First-principles data

Within r²SCAN, Zn2GaV3O11 (P-1) is found to have a splitting of the top two valence bands of 0.01 eV.